Simulation summary

We ran r2SCAN + transition-state theory with a kT/h prefactor on a N3≡Ga• dangling bond near the Al2O3/Al0.25Ga0.75N(0001) interface (0.9 Å into the Al0.25Ga0.75N from interface 1, the Ga face, (0001), of Al0.25Ga0.75N against Al2O3, total charge 0, reaction: Ga• + H2 → Ga-H + H) (remark: one path at one site in one model; not checked against measurements) and found that its log10 of the zero-point-corrected forward rate per second (at 125 °C) is 6.9 and its log10 of the zero-point-corrected forward rate per second (at 400 °C) is 9.6. We ran HISS + transition-state theory with a kT/h prefactor on a regular Si-O bond near the interface of HfO2/SiO2 on Si(001) (1.7 Å into the amorphous SiO2 from interface 1, the upper (001) face of Si against SiO2, total charge 0, reaction: among the atoms of Si-O + H2O, a step that breaks Hf-O and O-H and forms O-H and Si-O) (remark: one path at one site in one model; a more direct path may be much lower; an end point may not be fully relaxed; not checked against measurements) and found that its log10 of the zero-point-corrected forward rate per second (at 125 °C) is -26.6, its log10 of the zero-point-corrected forward rate per second (at 400 °C) is -10.2, its log10 of the zero-point-corrected reverse rate per second (at 125 °C) is 5.2 and its log10 of the zero-point-corrected reverse rate per second (at 400 °C) is 8.6. We ran r2SCAN + transition-state theory with a kT/h prefactor on an N(Si)2 dangling-bond defect near the Si(001)/Si4O5N2 interface (4.6 Å into the amorphous Si4O5N2 from interface 2, total charge 0, reaction: N-H + H′2 → N-H′ + HH′) (remark: one path at one site in one model; the reactants have a lower arrangement; not checked against measurements) and found that its log10 of the zero-point-corrected forward rate per second (at 125 °C) is -25.0 and its log10 of the zero-point-corrected forward rate per second (at 400 °C) is -9.3. When a silicon dangling bond backed by two Si and one Ge near the interface of SiO2 on Si0.75Ge0.25(110) biaxially strained to Si (0.8 Å into the Si0.75Ge0.25 from interface 2, total charge 0, reaction: Si• + H2 → Si-H + H) is calculated with HSE06 + transition-state theory with a kT/h prefactor (remark: one path at one site in one model; the released atom ends up bonded, not free; this method missed its lab check), the log10 of the zero-point-corrected forward rate per second (at 125 °C) is 1.6, the log10 of the zero-point-corrected forward rate per second (at 400 °C) is 6.5, the log10 of the zero-point-corrected reverse rate per second (at 125 °C) is 10.3 and the log10 of the zero-point-corrected reverse rate per second (at 400 °C) is 11.6. We ran r2SCAN + transition-state theory with a kT/h prefactor on a-Al2O3/a-In3GaZn2O8 interface with a nearby oxygen vacancy (0.6 Å into the amorphous In3GaZn2O8 from interface 2, total charge +1, reaction: H in the O vacancy → the vacancy + H on a nearby anion) (remark: one path at one site in one model; not checked against measurements) and found that its log10 of the zero-point-corrected forward rate per second (at 125 °C) is -5.3 and its log10 of the zero-point-corrected forward rate per second (at 400 °C) is 2.4. We ran HISS + transition-state theory with a kT/h prefactor on a-Al2O3/a-SiO2 interface with a nearby oxygen vacancy (2.6 Å into the amorphous Al2O3 from interface 1, total charge +1, reaction: H in the O vacancy → the vacancy + H on a nearby anion) (remark: one path at one site in one model; not checked against measurements) and found that its log10 of the zero-point-corrected forward rate per second (at 125 °C) is -35.5 and its log10 of the zero-point-corrected forward rate per second (at 400 °C) is -15.5. We ran HISS + transition-state theory with a kT/h prefactor on a-Al2O3/a-Si3N4 interface with a nearby nitrogen vacancy (0.3 Å into the amorphous Si3N4 from interface 1, total charge +2, reaction: H in the N vacancy → the vacancy + H on a nearby anion) (remark: one path at one site in one model; not checked against measurements) and found that its log10 of the zero-point-corrected forward rate per second (at 125 °C) is -3.7, its log10 of the zero-point-corrected forward rate per second (at 400 °C) is 3.3, its log10 of the zero-point-corrected reverse rate per second (at 125 °C) is -23.6 and its log10 of the zero-point-corrected reverse rate per second (at 400 °C) is -8.4. We ran HISS + transition-state theory with a kT/h prefactor on a C DB (C3≡C•, central C on a top-layer Si site) near the SiO2/4H-SiC interface (polar faces, model 4) (0.9 Å into the 4H-SiC from interface 1, the Si face, (0001), of 4H-SiC against SiO2, total charge -1, reaction: C-H + H in a bond of the channel → bare C + H2) (remark: one path at one site in one model; the bonds that change differ from those named; the same calculation in HSE06 missed its lab check) and found that its log10 of the zero-point-corrected forward rate per second (at 125 °C) is -9.3, its log10 of the zero-point-corrected forward rate per second (at 400 °C) is 0.0, its log10 of the zero-point-corrected reverse rate per second (at 125 °C) is 7.2 and its log10 of the zero-point-corrected reverse rate per second (at 400 °C) is 9.8.